Within rVV10, Ir replacing Ge in Ge$_2$As$_2$Te$_5$ (P$\bar{3}$m1, #164) (site fraction 1/8) is found to have a substitution energy E$_{sub}$ of 0.7 eV.
Ti$_4$Al$_3$ (P6$_3$/m, #176) was studied in DFT (LDA) (remark: doubtful: it includes the strain energy of another functional's geometry), where its formation enthalpy equals -0.3 eV per atom.
rhombohedral tungsten disulfide was studied in r2SCAN+D3(BJ), where its formation enthalpy equals -1.0 eV per atom. In the lab, WS2 (C7, P63/mmc) shows a formation enthalpy of -259.4 kJ/mol (298.15 K).
Within MACE-MPA-0 (machine-learned potential), Ti$_2$VMo$_2$ (R$\bar{3}$m, #166) is found to have a bulk modulus K of 158 GPa.
Ag replacing Rh (next to 8 Pt and 4 Rh) in Rh$_3$Pt$_4$Pd (C2/m, #12) (site fraction 1/12) was studied in OFR2, where its N(E) within ~0.4 eV of E$_F$ equals 1.548 states/eV per atom.
Ni$_2$CuAl$_2$ (R3m, #160) was studied in DFT-PBEsol, where its cell volume per atom equals 12 A^3/atom.
Within PET-OMat-S (machine-learned potential), the (001) face of Ti$_5$Co$_6$Cu (Immm, #71) (t$_{film}$ = 18.1 Å) is found to have a surface formation energy of 2.0 J/m2.
Rb₂RuCl₄Br₂(100) surface (I4/mmm) (film thickness 3.6 Å) was studied in DFT-r2SCAN, where its electron affinity (EA) equals 5.5 eV.